We ran RPBE ΔSCF on r2SCAN+rVV10 geometries on a surface Mo atom (bonded to 10 Mo, and to O of the adsorbate; 0.2 Å above the adsorbate-free surface's top heavy atom; one of 2 alike) beside intact adsorbed Mo(CO)6 on bare Mo(110) (coverage 0.89 per nm²) (remark: its lab check passed, but had no case like this; partly dissociated, with a bond stretched by over 18%) and found that its EB(Mo 3d5/2) (EF = 0, calibrated to one experimental line) is 227.78 eV and its Mo 3d5/2 core-level shift with respect to the substrate line is -0.11 eV.